DFT results

According to r²SCAN, harmonic, Ta2K4Se9 (space group P-1, triclinic) has a lowest optical phonon at Γ (negative if imaginary) by r2SCAN of 21 cm⁻¹, a highest phonon at Γ without the LO shift by r2SCAN of 274 cm⁻¹, a lowest phonon among the waves that double the cell (negative if imaginary) by r2SCAN of 13 cm⁻¹, a most imaginary phonon (negative, or 0 if there is none) by r2SCAN of 0 cm⁻¹, a top of the phonon spectrum by r2SCAN of 284 cm⁻¹ and a mean phonon frequency by r2SCAN of 123 cm⁻¹. At the HSE06 level, α-Na2S2 shows a theoretical least direct gap of 2.84 eV. According to r²SCAN, Cu5TeS2 (space group Cmc21, orthorhombic) has a theoretical band gap of 0.00 eV. At the r²SCAN level, Mo11Hf3Y68La2O144 (space group P-1, triclinic) shows a volume of 13.5 Å³/atom. According to r²SCAN+rVV10, AgLi2Sb (space group Cmcm, orthorhombic) has a magnetic moment of 0.00 μB/atom. At the r²SCAN level, the (10-14) surface of HfTiC2 (space group R-3m) shows a surface energy of 1.77 J/m2. According to r²SCAN+rVV10, Y2Sn2Se5 (space group P-3m1) has a shear modulus of 18 GPa and a Young's modulus of 47 GPa. According to r²SCAN, Hg2Fe3Th (20-21) (space group P6/mmm, hexagonal) (remark: perhaps lowered by a distortion) has a surface energy of 0.87 J/m2. At the r²SCAN level, Al2MgSiN4 (space group Pc, monoclinic) shows a formation energy of -1.47 eV/atom. According to r²SCAN, Zr3Sb2N2 (space group R-3m) has a magnetic moment of 0.00 μB/atom. At the r²SCAN level, Ta5Sn3O15 (space group Cm, monoclinic) shows a density of 7.76 g/cm³, an energy above competing phases of 105 meV/atom, a cohesive energy of 6.59 eV/atom and a states at Fermi level of 0.14 per eV per atom. At the r²SCAN level, an interstitial hydrogen atom in PtNiSi2 (space group Pmn21, orthorhombic) shows a binding energy of one added H atom of -1.11 eV, a volume that one added H atom takes up of 4.0 Å³ and a change of the cell's net moment with one H atom added of 0.00 μB. At the HSE06 level, ReNaO4 (space group I41/a, tetragonal) shows a theoretical band gap of 5.05 eV. According to r²SCAN+rVV10, Ni2CsTe3 (space group R-3m, rhombohedral) (elements: metals) has an energy of the cheapest swap of two unlike atoms of 2.22 eV. At the r²SCAN+rVV10 level, Sn3Sc2La3 (space group P63/mcm, hexagonal) shows a magnetic moment of 0.34 μB/atom. According to r²SCAN, NiWB2 (101) (space group Cmcm, orthorhombic) has a surface energy of 2.31 J/m2.